DFT results

Task: estimate the PBEsol on HSE06 geometries result for Si_{Hf}–Va_{O} in m-HfO2 (charge -1, spin 1/2, on the O site with 3 Hf at a mean 2.08 Å, about C1 symmetry, nucleus: Hf with 6 O at 2.02 to 2.20 Å, 3.42 Å from the atom with the most spin).
Answer: net spin on the atom (in its Voronoi cell) 0.043 electrons

Q: What does r2SCAN + transition-state theory with r2SCAN vibrations give for Al_{i} in Al3Zr (space group Pm-3m, #221) (remark: this method missed its lab check on diffusion in compounds; the barrier is too low for transition-state theory)?
A: The log10 of the defect's own diffusion coefficient in cm²/s at 300 °C is -2.6.